Simulation summary

According to DFT-HSE06, Bi3O2S2F (space group I4mm) has a calculated band gap of 1.16 eV. At the DFT-r2SCAN level, Co4NiIr5 (space group Amm2, #38) shows a calculated band gap of 0.00 eV. At the DFT-HSE06 level, ordered ZnTe0.5Se0.5 (space group P-4m2, #115) shows a calculated band gap of 1.98 eV. When ZnTe0.5Se0.5 (alloy, F-43m) is measured, the band gap is 2.12 eV. At the DFT-r2SCAN level, Zn2MoTc2N6 (space group Cm, #8) shows a calculated band gap of 0.11 eV. At the r2SCAN+rVV10 level, RhAs4 (space group P1) shows a calculated band gap of 0.00 eV. At the DFT-HSE06 level, Li3C2I (space group R3m, #160) shows a calculated band gap of 3.52 eV. At the DFT-r2SCAN level, Sr9LaNi5O20 (space group Cmmm) shows a calculated band gap of 0.00 eV. At the DFT-HSE06 level, boron monoselenide (space group R-3m, #166) shows a calculated band gap of 2.65 eV. According to r2SCANh, Cr2TcO6 (space group P-31m) has a calculated band gap of 0.00 eV. At the LAK level, LiCaP (space group Imm2) shows a calculated band gap of 1.53 eV. According to DFT-HSE06, Rb6Cu4Pd5S12 (space group C2/m, #12) has a calculated band gap of 1.51 eV. At the DFT-r2SCAN level, LaTa2NbN6 (space group I-4m2, #119) shows a calculated band gap of 0.39 eV.